Calculations on Ce2Ni4InSi3 (P-4m2) with LAK yield a mean density of states in a window of roughly ±0.2 eV centred on E_F of 0.885 states/eV per atom.

With WC, we obtain for Pd₆NiAg (P4/mmm) (+1% [001] uniaxial strain) a mean density of states in a window of roughly ±0.2 eV centred on E_F of 1.520 states/eV per atom, a spin polarisation of the electronic states near the Fermi level of -40.11 % and a maximum spin magnetic moment on a single atom of 0.788 μ_B.

Calculations on ScAuIn5 (P4/mmm) with WC yield a mean density of states in a window of roughly ±0.2 eV centred on E_F of 0.437 states/eV per atom.

Calculations on Cu₂ZnSi₂ (C2/m) (+1% biaxial strain parallel to (001)) with HSE06 yield a mean density of states in a window of roughly ±0.2 eV centred on E_F of 0.241 states/eV per atom and a mean in-plane stress σ_∥ (positive = tensile) of 1.714 GPa.

With PBEsol, we obtain for Ta₃W₂Mo₃ (Pmmm) ((001) biaxial strain, ε_∥ = +2%, ε_⊥ = 0) a mean density of states in a window of roughly ±0.2 eV centred on E_F of 0.528 states/eV per atom, a strain-induced change in total energy of 23.41 meV per atom and a mean in-plane stress σ_∥ (positive = tensile) of 11.34 GPa.

With PBEsol, we obtain for ZrWCoSi2 (I-4m2) (+3% biaxial strain in the (001) plane) a mean density of states in a window of roughly ±0.2 eV centred on E_F of 1.009 states/eV per atom, a spin polarisation of the electronic states near the Fermi level of -30.86 %, a maximum spin magnetic moment on a single atom of 0.606 μ_B, a strain-induced change in total energy of 17.08 meV per atom and a mean in-plane stress σ_∥ (positive = tensile) of 5.365 GPa.

Calculations on Pd5Ag2Se (I4mm) with MS-B86bl yield a mean density of states in a window of roughly ±0.2 eV centred on E_F of 0.450 states/eV per atom.

With r²SCAN, we obtain for Co₅Pd₃ (R3m) a mean density of states in a window of roughly ±0.2 eV centred on E_F of 0.842 states/eV per atom, a spin polarisation of the electronic states near the Fermi level of -66.77 % and a maximum spin magnetic moment on a single atom of 2.159 μ_B.